With PBEsol, we obtain for a rutile TiO2/GeO2 (110) superlattice (2 and 1 cation planes in turn, stress-free, space group Cmmm, the ideal rutile cell's axes a ≤ b, single domain at 0 K and fixed strain) (remark: the same calculation in r2SCAN+rVV10 missed its lab check; undoped rutile TiO2 comes out much too soft) a permittivity between fields of ±1 MV/cm (normal to the layers) of 42.8, a polarization induced by 1 MV/cm (normal to the layers) of 3.70 μC/cm² and an energy density stored at 1 MV/cm (normal to the layers) of 1.84 J/cm³.
With PBEsol ΔSCF on r2SCAN+rVV10 geometries, we obtain for a C atom (bonded to H and 2 O) of intact adsorbed HCOOH on hydroxyl-covered monoclinic HfO2(-111) with OH densities of 2.3 nm⁻² (terminal) and 2.3 nm⁻² (bridging) (coverage 0.76 × 10¹⁴ cm⁻²) (remark: not checked against measurements; at best metastable, as a reacted form is lower; less sure, as electrons probably drifted into a level that the hole pulls down) a core-level C 1s binding-energy shift (relative to C bonded to H and 2 O in gaseous HCOOH) of -1.43 eV.
Calculations on the gas-phase dissociative ionization e⁻ + Al(iPr) → Al⁺ + iPr + 2 e⁻ with CCSD(T)//ωB97X-D3(BJ) (remark: not checked against measurements) yield a thermochemical threshold energy at 0 K of 8.56 eV.
With rev-vdW-DF2, we obtain for the cyclic adsorbate cyclo[CH2CH2CH2CHCHCH] on a Co(0001) slab a net Bader charge on the adsorbate of -0.34 e, a work function change on adsorption (one adsorbate per 0.85 nm²) of -1.09 eV and a highest harmonic wavenumber of the adsorbate of 2973 cm-1.
Calculations on an In atom (bonded to 5 O; 3.98 Å from the defect) at an O vacancy holding one H (charge +1; as H on metal; the missing O was bonded to 1 In and 3 Zn; nearest metals Zn at 1.6 Å, Zn at 2.3 Å, In at 2.3 Å, Zn at 2.9 Å and Zn at 3.6 Å) in amorphous In-Zn mixed oxide with a molar In-to-Zn ratio of 1:2 with HSE06 on r2SCAN geometries (remark: such values missed their lab check, which had only other elements; a learned potential made the glass; includes a lasting rearrangement of the glass) yield a quadrupole coupling C_Q of ¹¹⁵In of 213 MHz.
Calculations on an adatom of Se on free-standing monolayer GaSe with HSE06 (remark: the same atoms are lower as another defect; such sites, shapes and spins missed their lab check) yield a net spin moment (charge +2) of 0.0 μB, a net spin moment (charge +1) of 1 μB, a net spin moment (charge 0) of 0.0 μB, a net spin moment (charge -1) of 1 μB and a net spin moment (charge -2) of 0.0 μB.
Calculations on the band of the Si-H stretch of SiH2 bonded to Cl and Si (2 modes per cell) at the reacting site after the step SiH3Cl(g) → SiH2Cl* + H* (at the two atoms of one dimer (bare Si and bare Si)) on pristine Si(001)(2×1) (2.4 nm² surface cell) with r2SCAN+rVV10 (remark: the product may have lower forms) yield a harmonic wavenumber (intensity-weighted mean) of 2200 cm-1, an anharmonic wavenumber (Morse estimate) of 2121 cm-1 and a harmonic wavenumber with D in place of H of 1581 cm-1.
Calculations on tetragonal (P42/nmc) ZrO2:Sc with Sc at a cation-site fraction of 6.25% and compensating V_O at an O-site fraction of 1.56% (epitaxially strained to the (111) plane of the polar phase at +3% biaxial strain, in its own lowest-energy orientation, single Zr30Sc2O63 SQS) with r2SCAN+rVV10 (remark: the tetragonal cell is distorted, and is tetragonal only on average) yield a mean Born effective charge of Sc of 3.89 e, a mean Born effective charge of Zr of 5.32 e and a mean Born effective charge of O of -2.66 e.
Calculations on ZrAu3 (Pmmn, No. 59) (at the r2SCAN equilibrium geometry, lattice constants ordered a < c < b) with r2SCAN yield a product ρλ of resistivity and mean free path (constant mean free path, along a) of 17.1 ×10⁻¹⁶ Ω m², a product ρλ of resistivity and mean free path (constant mean free path, along b) of 9.34 ×10⁻¹⁶ Ω m², a product ρλ of resistivity and mean free path (constant mean free path, along c) of 20.0 ×10⁻¹⁶ Ω m² and a product ρλ of resistivity and mean free path (constant mean free path, from the conductivity's mean over directions) of 13.9 ×10⁻¹⁶ Ω m².
With r2SCAN+rVV10, we obtain for EtOH adsorbed on β-Si3N4(0001) with 6.0 NH2 and 6.0 NH per nm² (coverage 0.67 per nm², intact) a deformation energy of the surface of 0.19 eV, a deformation energy of the adsorbate of 0.02 eV, an interaction energy of the deformed adsorbate and surface of -0.78 eV and a nonlocal dispersion term of the adsorption energy of -0.16 eV.
With DD-RSH-CAM, we obtain for Ge on S's site in 2H-MoS2 (P63/mmc) a transition level above valence band (0/-1) of 0.25 eV, a transition level below conduction band (0/-1) of 1.22 eV, a transition level above valence band (-1/-2) of 0.96 eV and a transition level below conduction band (-1/-2) of 0.50 eV.
Calculations on an F atom (in F3Si; bonded to Si; one of 3 alike) of reacted SiF4 (split into F3Si (on Si) and F (on Si)) on clean NiSi(010) (Pnma setting, b the shortest axis) (coverage 0.89 × 10¹⁴ cm⁻²) with r2SCAN ΔSCF on r2SCAN+rVV10 geometries (remark: not checked against measurements; the thin slab distorts; the surface is metastable, as it has a lower form; other products may be lower) yield a core-level F 1s binding-energy shift (relative to F bonded to Si in gaseous SiF4, after adding the adsorbate-free surface's work function) of -3.77 eV, an initial-state part of the F 1s shift (relative to F bonded to Si in gaseous SiF4, after adding the adsorbate-free surface's work function) of -0.98 eV and a final-state (screening) part of the F 1s shift (relative to F bonded to Si in gaseous SiF4, after adding the adsorbate-free surface's work function) of -2.79 eV.